DFT results

| Crystal | Symmetry | Functional | Result |
|---|---|---|---|
| Ag₂GdSi₂ | No. 139 | r2SCAN | Si 3p orbital occupancy per atom 3.2; occupied Si 3p band center relative to the Fermi level -3.59 eV |
| Nb2Rh9Ga | P4/mmm | r2SCAN | Nb 4d orbital occupancy per atom 4.0; occupied Nb 4d band center relative to the Fermi level -3.19 eV; Rh 4d orbital occupancy per atom 8.2; occupied Rh 4d band center relative to the Fermi level -2.86 eV; Ga 4s orbital occupancy per atom 1.2; occupied Ga 4s band center relative to the Fermi level -6.81 eV |
| scheelite-type DyNbO₄ | - | r2SCAN | Dy 5d orbital occupancy per atom 1.1; Dy 5d-band center vs. VBM (occupied states) -2.90 eV; Nb 4d orbital occupancy per atom 2.6; Nb 4d-band center vs. VBM (occupied states) -3.36 eV; O 2p orbital occupancy per atom 4.8; O 2p-band center vs. VBM (occupied states) -2.10 eV |
| YCo2In | Pmma | r2SCAN | Y 4d orbital occupancy per atom 2.2; occupied Y 4d band center relative to the Fermi level -2.43 eV; Co 3d orbital occupancy per atom 7.7; occupied Co 3d band center relative to the Fermi level -2.75 eV; In 5s orbital occupancy per atom 1.2; occupied In 5s band center relative to the Fermi level -6.22 eV |